Computed values

According to r2SCAN meta-GGA, the (011) face of GaNi2Y2 [Immm] (terminated by Y over Ni) has an outward relaxation of surface Y atoms relative to the slab center of 0.06 angstrom.

At the r²SCAN+rVV10 with HSE06 band edges level, a F substitutional on S (F_S) in KS2Tb [R-3m] (growth conditions most conducive to defect formation) shows a formation energy E_f of the defect with charge +1 for a Fermi level at the top of the valence band of -1.97 eV and a formation energy E_f of the defect with charge 0 for a Fermi level at the top of the valence band of 1.17 eV.

At the r²SCAN with HSE06 band edges level, a Li substitutional on Cd (Li_Cd) in wurtz-stannite AgCd2GaS4 shows an unpaired-spin count for q = 0 of 1 and an unpaired-spin count for q = -1 of 0.00.

At the r2SCAN meta-GGA level, the (011) face of Au2InSn [Pmmn] (terminated by Sn over 2 Au) shows an average surface stress (fxx + fyy)/2 (positive in tension) of 1.6 N/m.